First-principles data

According to r²SCAN, Sc2TiSnN (P4/mmm) has an electrons per atom (filled shells, Sn 5p) of 3.3, a band centre from the Fermi level (filled shells, Sn 5p) of -3.07 eV, an electrons per atom (filled shells, N 2p) of 4.2 and a band centre from the Fermi level (filled shells, N 2p) of -4.84 eV.